DFT results

We ran r2SCAN+rVV10//rev-vdW-DF2 on SiH4 on Ru(0001) with 3.1 Me-amd nm⁻² preadsorbed (1.59 nm² cell, Me-amd: N,N'-dimethylacetamidinate) (remark: the same calculation in rev-vdW-DF2 missed its lab check on clean surfaces; an adsorbed state may be short-lived; it may split as it lands) and found that its adsorbate binding energy (negative = attractive) is -2.30 eV.